Computed values

formula & case & functional & remark & contact hyperfine parameter for O-17 [MHz] & smallest-magnitude principal component of the oxygen-17 hyperfine interaction [MHz] & ¹⁷O hyperfine principal value (intermediate in magnitude) [MHz] & ¹⁷O hyperfine coupling A$_{zz}$ (largest-magnitude principal value) [MHz] \\
\hline
InGaZnO$_{4}$ (amorphous, quench rate = 270 K/ps) & O atom (neighbours Ga at 1.82 Å (which has 4 O), Zn at 1.92 Å (4 O), In at 2.06 Å (6 O); 2.37 Å from the defect) at interstitial H (charge 0; as H on metal; nearest metals Zn at 1.7 Å, Ga at 2.4 Å, Zn at 2.5 Å, Ga at 2.8 Å and In at 3.0 Å) & LAK on r2SCAN geometries & a learned potential made the glass; the structure isn't a minimum in HSE06; this form is never the stable one in HSE06 & -40.2 & -13.3 & -13.6 & -93.6 \\